| compound | space group | functional | result |
|---|---|---|---|
| Hf2ZnGa | Amm2, No. 38 | r²SCAN | mean Bader basin volume V_Bader of Hf 16.9 Å3; mean Bader basin volume V_Bader of Zn 18.6 Å3; mean Bader basin volume V_Bader of Ga 20.4 Å3 |
| C14H26N4O10 | P-1, No. 2 | r2SCAN+rVV10 | m_e* (DOS) 14 m0; 300 K effective density of conduction-band states N_C 1.3e+21 cm⁻³; energy of the next conduction band above the lowest one 1.12 eV; hole DOS effective mass 20 m0; effective density of states for holes at room temperature 2.2e+21 cm⁻³; energy separation between the two highest valence bands 0.23 eV |
| Rb3InPu3S8 | R-3m | r2SCAN+rVV10 | n(Pu 5f) per atom summed over filled states 5.2; barycentre of the filled part of the Pu 5f band referenced to the Fermi energy -1.32 eV; n(S 3p) per atom summed over filled states 4.7; barycentre of the filled part of the S 3p band referenced to the Fermi energy -2.79 eV |
| CaInBr3 | Cmcm | r2SCAN+rVV10 | ∂E_g/∂p -151 meV/GPa; computed change in band gap per unit volumetric strain 3.49 eV; computed rate of change of the minimum vertical gap with the natural logarithm of volume 2.90 eV; inverse volume compressibility 23.2 GPa |